Simulation summary

| Compound | Method | Remark | Result |
|---|---|---|---|
| SiTiO4/4H-SiC | r2SCAN with hybrid band edges | a learned potential made the glass; this method failed a lab check: barrier for electrons | electron barrier 0.787 eV |
| Ti2GaC(0001) on tetragonal germanium dioxide (101) | r2SCAN+rVV10 with HSE06 band edges | this method failed a lab check: a barrier's change between two metals on one substrate | electron barrier 1.05 eV; hole barrier 2.70 eV |
| interface between bismuth(0001) and SnO2-terminated barium stannate (001) | r2SCAN+rVV10 with HSE06 band edges | - | electron barrier 0.129 eV |
| zirconium silicon sulfide (001) on aluminum nitride (10-10) | r2SCAN+rVV10 with HSE06 band edges | this method failed a lab check: a barrier's change between two metals on one substrate | electron barrier 3.74 eV; hole barrier 1.90 eV |
| palladium monosilicide (011) on barium oxide (100) | r2SCAN+rVV10 with HSE06 band edges | this method failed a lab check: a barrier's change between two metals on one substrate | electron barrier 0.738 eV; hole barrier 2.49 eV |
| gold(100) on ScAlCO(10-11) | r2SCAN+rVV10 with HSE06 band edges | this method failed a lab check: a barrier's change between two metals on one substrate | electron barrier 0.936 eV; hole barrier 0.233 eV |
| Cmcm NiB(010) on Ia-3 In2O3(110) | r2SCAN+rVV10 with HSE06 band edges | this method failed a lab check: a barrier's change between two metals on one substrate | electron barrier 0.168 eV; hole barrier 2.44 eV |
| P63/mmc Zr(10-10) on P21/c HfO2(10-1) | r2SCAN+rVV10 with HSE06 band edges | this method failed a lab check: a barrier's change between two metals on one substrate | electron barrier 0.999 eV; hole barrier 4.67 eV |